{"compound": "MnNiP2", "space_group": "#26", "method": "DFT (r2SCAN)", "(ρλ)_max (worst transport axis) [×10⁻¹⁶ Ω m²]": 64.5}
{"compound": "FeCo3Ga4", "space_group": "#123", "method": "DFT (r2SCAN)", "bulk modulus B [GPa]": 160}